Q: What does rev-vdW-DF2 give for Ni(CH3CH(CH2)NCHCHNCH(CH3)CH3)(iPr-dad) adsorbed on Al-terminated NiAl(100) (iPr-dad: 1,4-diisopropyl-1,4-diazabutadiene) (remark: this method missed its lab check)?
A: The formation energy ΔE_f with respect to solid nickel and gaseous CH4, NH3 and H2 is 9.48 eV.